First-principles data

We ran RPBE ΔSCF on r2SCAN+rVV10 geometries on a surface N atom (bonded to 4 Ta, and to Si of the adsorbate; 0.3 Å above the adsorbate-free surface's top heavy atom) beside intact adsorbed Si2Cl6 on bare cubic TaN(100), distorted (coverage 0.65 per nm²) (remark: its lab check passed, but had no case like this; the thin slab distorts; the surface is metastable, as it has a lower form; partly dissociated, with a bond stretched by over 18%; the slab is probably too thin, so it may be 0.4 eV off) and found that its binding energy of the N 1s photoemission line (zero at the Fermi level, calibrated using one measured line) is 397.98 eV and its binding energy offset of the nitrogen 1s photoemission peak from the substrate's own peak is -0.47 eV. We ran r2SCAN ΔSCF on r2SCAN+rVV10 geometries on an N atom (in C9H17N2Zr; bonded to 2 C and Zr, and to Hf of the surface; one of 2 alike) of the adsorbed product of the step ZrCp(NMe2)3 → Zr(C5H5)(NMe2)2* + NMe2* on HfO2(-111) (monoclinic, clean surface) (adsorbed at a surface density of 0.76 × 10¹⁴ per cm²) (remark: its lab check passed, but had no case like this; the product may have lower forms) and found that its N 1s binding energy (referenced to the vacuum level of the adsorbate-free surface, calibrated to one measured line) is 403.46 eV. When a surface N atom (bonded to 3 Si; 0.4 Å below the adsorbate-free surface's top heavy atom; one of 2 alike) beside reacted NF3 (split into N (on N) and 3 × F (on Si)) on bare β-Si3N4(0001) (coverage 0.67 per nm²) is calculated with PBEsol ΔSCF on r2SCAN+rVV10 geometries (remark: its lab check passed, but had no case like this; the surface is metastable, as it has a lower form; other products may be lower), the N 1s binding energy (referenced to the vacuum level of the adsorbate-free surface, calibrated to one measured line) is 402.66 eV and the binding energy offset of the nitrogen 1s photoemission peak from the substrate's own peak is -0.15 eV. We ran HSE06 ΔSCF on r2SCAN+rVV10 geometries on a surface N atom (bonded to 3 Al, and to Hf of the adsorbate; level with the adsorbate-free surface's top heavy atom) beside reacted Hf(NEtMe)4 (split into C9H24HfN3 (on Al and N) and C3H8N (on Al)) on clean AlN(10-10) surface (adsorbed at a surface density of 0.59 × 10¹⁴ per cm²) (remark: its lab check passed, but had no case like this; other products may be lower) and found that its N 1s binding energy (referenced to the vacuum level of the adsorbate-free surface, calibrated to one measured line) is 400.98 eV and its binding energy offset of the nitrogen 1s photoemission peak from the substrate's own peak is -0.14 eV. When an N atom (in C6H16HfN2; bonded to 2 C and Hf; accepting an H bond from O) of the adsorbed product of the step O-H* + O-Hf(NEtMe)3* → (O)2Hf(NEtMe)2* + HNEtMe (earlier: Hf(NEtMe)4 binds at O-H and loses NEtMe as HNEtMe) on hydroxylated (-111) face of monoclinic-phase ZrO2 bearing 4.5 bridging OH groups per square nanometer (adsorbed at a surface density of 0.75 × 10¹⁴ per cm²) is calculated with r2SCAN ΔSCF on r2SCAN+rVV10 geometries (remark: its lab check passed, but had no case like this; the product may have lower forms), the N 1s binding energy (referenced to the vacuum level of the adsorbate-free surface, calibrated to one measured line) is 402.22 eV. We ran r2SCAN ΔSCF on r2SCAN+rVV10 geometries on an N atom (in H6NSi2; bonded to 2 Si, and to Ti of the surface) of the adsorbed product of the step SiH3(NSi2H6) → SiH3* + NSi2H6* on clean TiN(100) surface (adsorbed at a surface density of 0.86 × 10¹⁴ per cm²) (remark: its lab check passed, but had no case like this; the program warned about the relaxation's electronic state; the product may have lower forms) and found that its binding energy of the N 1s photoemission line (zero at the Fermi level, calibrated using one measured line) is 397.75 eV, its binding energy offset of the nitrogen 1s photoemission peak from the substrate's own peak is 0.53 eV, its N 1s CLS in the initial-state approximation, relative to the substrate peak is -0.52 eV and its core-hole screening contribution to the N 1s BE shift relative to the substrate signal is 1.05 eV. We ran PBEsol ΔSCF on r2SCAN+rVV10 geometries on an N atom (bonded to H and 2 Si, and to In of the surface) of intact adsorbed SiMe3(NHSiMe3) on clean InP(110) surface (adsorbed at a surface density of 0.68 × 10¹⁴ per cm²) (remark: its lab check passed, but had no case like this) and found that its N 1s binding energy (referenced to the vacuum level of the adsorbate-free surface, calibrated to one measured line) is 403.50 eV. We ran r2SCAN ΔSCF on an N atom (bonded to 6 Ti at 2.02 to 2.15 Å; 3.0 Å from the defect's centre; 4.2 Å into the electrode from the electrode's other outer plane) at O on N's site (4.2 Å into the electrode from the electrode's outer plane) in a stack of TiN(001)/a-SiO2/TiN(001) stack with 1.7 extra O atoms per nm² (remark: atoms' shifts narrowly missed their lab check; one small model of the interface) and found that its N 1s CEBE (zero at E_F, scale calibrated to one measured line) is 397.38 eV and its shift in the nitrogen 1s binding energy from its average in the interior of the electrode in the structure without the defect is 0.15 eV. When an N atom (in C12H31MoN4; bonded to 2 C and Mo; accepting an H bond from O) of reacted Mo(NtBu)2(NMe2)2 (turned into C12H31MoN4 (with H from the slab, on O)) on dimerized Si(100) (2×1) fully covered by OH/H pairs, one per dimer, with the OH groups in line along one side of the row (adsorbed at a surface density of 0.42 × 10¹⁴ per cm²) is calculated with r2SCAN ΔSCF on r2SCAN+rVV10 geometries (remark: its lab check passed, but had no case like this; the surface is metastable, as it has a lower form; other products may be lower), the N 1s binding energy (referenced to the vacuum level of the adsorbate-free surface, calibrated to one measured line) is 402.31 eV. We ran PBEsol ΔSCF on r2SCAN+rVV10 geometries on an N atom (in C8H20N2OTa; bonded to 2 C and Ta) of the adsorbed product of the step O-Ta(NtBu)(NEt2)2* + H2O → O-Ta(NtBu)(NEt2)(OH)* + HNEt2 (earlier: Ta(NtBu)(NEt2)3 binds at O-H and loses NEt2 as HNEt2) on La2O3(0001) (hexagonal, hydroxylated, 10.0 OH/nm²) (adsorbed at a surface density of 0.83 × 10¹⁴ per cm²) (remark: its lab check passed, but had no case like this; one of several forms of this termination; the surface is metastable, as it has a lower form; the product may have lower forms; a little less sure, as it converged slowly) and found that its N 1s binding energy (referenced to the vacuum level of the adsorbate-free surface, calibrated to one measured line) is 401.53 eV. When an N atom (in a molecule with no bond to the surface; bonded to 3 C) of intact adsorbed NEt3 on bare Cu(111) (coverage 1.14 per nm²) is calculated with RPBE ΔSCF on r2SCAN+rVV10 geometries (remark: its lab check passed, but had no case like this; a charge-transfer final state, so the main line may lie higher), the binding energy of the N 1s photoemission line (zero at the Fermi level, calibrated using one measured line) is 398.95 eV. When an N atom (in C5H13InNO; bonded to 3 C) of the adsorbed product of the step O-InMe(dmp)* + H2O → O-In(OH)(dmp)* + CH4 (earlier: InMe2(dmp) binds at O-H and loses Me as CH4; dmp = 3-dimethylaminopropyl) on (0001) face of wurtzite-structure ZnO after hydroxylation, carrying 5.6 OH bridges per nm² (adsorbed at a surface density of 0.92 × 10¹⁴ per cm²) is calculated with HSE06 ΔSCF on r2SCAN+rVV10 geometries (remark: its lab check passed, but had no case like this; the slab has an unscreened polarization field; the slab's own field lowers the top's lines by roughly 0.2 eV against the substrate's; the product may have lower forms), the N 1s binding energy (referenced to the vacuum level of the adsorbate-free surface, calibrated to one measured line) is 403.20 eV. When an N atom (in FN; bonded to F, and to Pt of the surface) of reacted NF3 (split into FN (on Pt) and 2 × F (on Pt)) on clean (111) surface of platinum (adsorbed at a surface density of 0.94 × 10¹⁴ per cm²) is calculated with PBEsol ΔSCF on r2SCAN+rVV10 geometries (remark: its lab check passed, but had no case like this; other products may be lower), the binding energy of the N 1s photoemission line (zero at the Fermi level, calibrated using one measured line) is 398.50 eV. We ran HSE06 ΔSCF on r2SCAN+rVV10 geometries on an N atom (in C8H24N4Ta; bonded to 2 C and Ta, and to In of the surface) of the adsorbed product of the step O-H* + Ta(NMe2)5 → O-Ta(NMe2)4* + HNMe2 on OH-terminated bixbyite In2O3(111) with a bridging OH density of 3.4 nm⁻² (adsorbed at a surface density of 0.56 × 10¹⁴ per cm²) (remark: its lab check passed, but had no case like this; the product may have lower forms) and found that its N 1s binding energy (referenced to the vacuum level of the adsorbate-free surface, calibrated to one measured line) is 402.35 eV. We ran RPBE ΔSCF on r2SCAN+rVV10 geometries on an N atom (bonded to 2 C and Mo, and to Ru of the surface) of intact adsorbed Mo(NtBu)2(NMe2)2 on bare Ru(0001) (coverage 0.63 per nm²) (remark: its lab check passed, but had no case like this; partly dissociated, with a bond stretched by over 18%) and found that its binding energy of the N 1s photoemission line (zero at the Fermi level, calibrated using one measured line) is 397.94 eV. When an N atom (bonded to 2 C and Hf, and to Mg of the surface; one of 3 alike) of intact adsorbed Hf(NEtMe)4 on clean MgO(100) surface (adsorbed at a surface density of 0.71 × 10¹⁴ per cm²) is calculated with r2SCAN ΔSCF on r2SCAN+rVV10 geometries (remark: its lab check passed, but had no case like this), the N 1s binding energy (referenced to the vacuum level of the adsorbate-free surface, calibrated to one measured line) is 402.30 eV. We ran r2SCAN ΔSCF on r2SCAN+rVV10 geometries on an N atom (in a molecule with no bond to the surface; bonded to 2 C and Si; one of 3 alike) of intact adsorbed SiH(NMe2)3 on trimethylsilylated α-cristobalite SiO2(101) (2.4 OSiMe3/nm², 2.4 OH/nm²) (adsorbed at a surface density of 0.61 × 10¹⁴ per cm²) (remark: its lab check passed, but had no case like this; one of several forms of this termination) and found that its N 1s binding energy (referenced to the vacuum level of the adsorbate-free surface, calibrated to one measured line) is 403.47 eV. We ran HSE06 ΔSCF on r2SCAN+rVV10 geometries on a surface N atom (bonded to 3 Ga, and to Al of the adsorbate; level with the adsorbate-free surface's top heavy atom; one of 2 alike) beside reacted AlCl3 (split into AlCl2 (on Ga and N) and Cl (on Ga)) on bare GaN(10-10) (coverage 1.01 per nm²) (remark: its lab check passed, but had no case like this; other products may be lower) and found that its N 1s binding energy (referenced to the vacuum level of the adsorbate-free surface, calibrated to one measured line) is 401.73 eV and its binding energy offset of the nitrogen 1s photoemission peak from the substrate's own peak is -0.06 eV. We ran RPBE ΔSCF on r2SCAN+rVV10 geometries on an N atom (in H3N2; bonded to H and N, and to 2 Ta of the surface) of the adsorbed product of the step N2H4 → NHNH2* + H* (N2H4 dissociates at a bond to H) on clean (110) surface of tantalum (adsorbed at a surface density of 0.81 × 10¹⁴ per cm²) (remark: the product may have lower forms) and found that its binding energy of the N 1s photoemission line (zero at the Fermi level, calibrated using one measured line) is 399.23 eV. When an N atom (bonded to H and 2 C, and to Ga of the surface) of intact adsorbed HNMe2 on clean GaAs(110) surface (adsorbed at a surface density of 0.74 × 10¹⁴ per cm²) is calculated with r2SCAN ΔSCF on r2SCAN+rVV10 geometries (remark: its lab check passed, but had no case like this), the N 1s binding energy (referenced to the vacuum level of the adsorbate-free surface, calibrated to one measured line) is 405.31 eV. We ran RPBE ΔSCF on r2SCAN+rVV10 geometries on an N atom (in C6H18N3Sn; bonded to 2 C and Sn, and to Al of the surface; one of 2 alike) of reacted Sn(NMe2)4 (split into C6H18N3Sn (on Al) and C2H6N (on Al)) on clean (111) surface of aluminum (adsorbed at a surface density of 0.91 × 10¹⁴ per cm²) (remark: its lab check passed, but had no case like this; other products may be lower) and found that its binding energy of the N 1s photoemission line (zero at the Fermi level, calibrated using one measured line) is 398.10 eV. We ran LAK ΔSCF on r2SCAN geometries on an N atom (bonded to 6 Ti at 2.10 to 2.12 Å; 3.0 Å from the defect's centre; 2.1 Å into the electrode from the electrode's other outer plane) at O on N's site (4.2 Å into the electrode from the electrode's outer plane) in a stack of amorphous Al2O3 between TiN(001) electrodes (remark: atoms' shifts narrowly missed their lab check; one small model of the interface; the stack has a lower, rebuilt form) and found that its N 1s CEBE (zero at E_F, scale calibrated to one measured line) is 397.28 eV and its shift in the nitrogen 1s binding energy from its average in the interior of the electrode in the structure without the defect is 0.22 eV. When an N atom (bonded to 3 C and Al) of intact adsorbed AlH3(NMe3) on clean (111) surface of rhodium (adsorbed at a surface density of 1.01 × 10¹⁴ per cm²) is calculated with PBEsol ΔSCF on r2SCAN+rVV10 geometries (remark: its lab check passed, but had no case like this; partly dissociated, with a bond stretched by over 18%; the hole is probably overscreened in this small cell), the binding energy of the N 1s photoemission line (zero at the Fermi level, calibrated using one measured line) is 402.21 eV. We ran HSE06 ΔSCF on r2SCAN+rVV10 geometries on an N atom (in C4H13N2Si; bonded to 2 C and Si, and to Ge of the surface) of the adsorbed product of the step SiH(NMe2)3 → SiH(NMe2)2* + NMe2* on bare (100)-oriented germanium surface with asymmetric dimers in a primitive (2×2) pattern (adsorbed at a surface density of 0.78 × 10¹⁴ per cm²) (remark: its lab check passed, but had no case like this; the product may have lower forms) and found that its N 1s binding energy (referenced to the vacuum level of the adsorbate-free surface, calibrated to one measured line) is 404.42 eV.